| compound | symmetry | theory | density of states at the Fermi level with spin-orbit coupling [per eV per atom] |
|---|---|---|---|
| tetragonal BiRh2Sr5 | I4/mcm, no. 140 | r2SCAN | 0.49 |
| monoclinic Ge2SbO6 | C2/c, no. 15 | r2SCAN | 0.09 |